r2SCAN meta-GGA predicts that a (110)-oriented surface of SnSeS (Imma, no. 74) (film thickness 13.5 Å) has an ionization potential of 6.05 eV.
r2SCAN+D3(BJ) predicts that a freestanding sheet of SiH (P-3m1, no. 164) (4 layers thick) has an ionization potential of 5.29 eV.